[r2SCAN meta-GGA] YCoGe2 [No. 63]: mean Bader charge on yttrium atoms = 1.71 e, mean Bader charge on cobalt atoms = -0.58 e, mean Bader charge on germanium atoms = -0.57 e
[r2SCAN meta-GGA] CaAl2O4 (calcium monoaluminate) [No. 14]: mean Bader charge on calcium atoms = 1.64 e, mean Bader charge on aluminum atoms = 2.56 e, mean Bader charge on oxygen atoms = -1.69 e
[r²SCAN+U] Sr2CrMoO6 [P21/c]: mean Bader charge on strontium atoms = 1.63 e, mean Bader charge on chromium atoms = 1.90 e, mean Bader charge on molybdenum atoms = 2.62 e, mean Bader charge on oxygen atoms = -1.30 e
[r²SCAN+rVV10] Rb3Y3HfS8 [R-3m]: mean Bader charge on rubidium atoms = 0.82 e, mean Bader charge on yttrium atoms = 2.03 e, mean Bader charge on hafnium atoms = 2.29 e, mean Bader charge on sulfur atoms = -1.35 e
[r²SCAN+rVV10] RuI2Br [No. 38]: mean Bader charge on ruthenium atoms = 0.58 e, mean Bader charge on iodine atoms = -0.13 e, mean Bader charge on bromine atoms = -0.31 e
[r2SCAN meta-GGA] La2Mg4NiPd [No. 38]: mean Bader charge on lanthanum atoms = 1.09 e, mean Bader charge on magnesium atoms = 0.93 e, mean Bader charge on nickel atoms = -2.93 e, mean Bader charge on palladium atoms = -2.99 e
[r²SCAN+U+rVV10] K2CoBr2Cl4 [No. 12]: mean Bader charge on potassium atoms = 0.88 e, mean Bader charge on cobalt atoms = 1.22 e, mean Bader charge on bromine atoms = -0.40 e, mean Bader charge on chlorine atoms = -0.54 e
[r2SCAN meta-GGA] Ti2Rh3Ir3 [No. 47]: mean Bader charge on titanium atoms = 1.60 e, mean Bader charge on rhodium atoms = -0.39 e, mean Bader charge on iridium atoms = -0.68 e
[r2SCAN meta-GGA] SrPtGeO6 [No. 163]: mean Bader charge on strontium atoms = 1.71 e, mean Bader charge on platinum atoms = 1.95 e, mean Bader charge on germanium atoms = 2.51 e, mean Bader charge on oxygen atoms = -1.03 e
[r2SCAN meta-GGA] ZnTiN2 (zinc titanium nitride) [No. 156]: mean Bader charge on zinc atoms = 1.11 e, mean Bader charge on titanium atoms = 2.10 e, mean Bader charge on nitrogen atoms = -1.61 e
[r²SCAN+rVV10] Tl2YAcSe4 [No. 10]: mean Bader charge on thallium atoms = 0.56 e, mean Bader charge on yttrium atoms = 1.97 e, mean Bader charge on actinium atoms = 1.97 e, mean Bader charge on selenium atoms = -1.27 e
[r²SCAN+U+rVV10] HgNi5Br12 [C2/m]: mean Bader charge on mercury atoms = 0.76 e, mean Bader charge on nickel atoms = 1.01 e, mean Bader charge on bromine atoms = -0.49 e
[r2SCAN meta-GGA] ScZr2In [Cmcm]: mean Bader charge on scandium atoms = 1.19 e, mean Bader charge on zirconium atoms = 0.24 e, mean Bader charge on indium atoms = -1.68 e
[r2SCAN meta-GGA] YRhGe [No. 63]: mean Bader charge on yttrium atoms = 1.63 e, mean Bader charge on rhodium atoms = -0.89 e, mean Bader charge on germanium atoms = -0.74 e
[r2SCAN meta-GGA] Mg2Ag3Ge [No. 194]: mean Bader charge on magnesium atoms = 1.54 e, mean Bader charge on silver atoms = -0.80 e, mean Bader charge on germanium atoms = -0.68 e
[r²SCAN+rVV10] NaY2PaS6 [No. 146]: mean Bader charge on sodium atoms = 0.87 e, mean Bader charge on yttrium atoms = 2.05 e, mean Bader charge on protactinium atoms = 2.37 e, mean Bader charge on sulfur atoms = -1.22 e